Calculations on trigonal KPbRhBr6 (No. 163) with r2SCAN+rVV10 yield a ΔH_f of -0.97 eV per atom.